Compound & Space group & Theory & Average volume per atom [Å3/atom] \\
\hline
rhombohedral PdNi2Si4 & R-3m, rhombohedral & DFT-r2SCAN & 13.6 \\